First-principles data

| Compound | System | Functional | Remark | Density of states within about 0.2 eV of the Fermi level [states/eV per atom] |
|---|---|---|---|---|
| InP | (110)-oriented slab, ca. 10 Å thick, outermost indium exchanged for gallium | PW91 | doubtful | 0.526 |
| VB | (001)-oriented slab, ca. 9 Å thick, outermost vanadium exchanged for tantalum | DFT-PBEsol | - | 0.363 |